## substitutional Mg on the Ni sublattice at the Σ9 (221)/[1-10] STGB in CsCl-type NiAl, solute coverage of one atom per 0.74 nm²
RPBE results
remark: not checked against measurements
energy change on moving the solute from a substitutional site in bulk NiAl to the most stable segregation site: -0.58 eV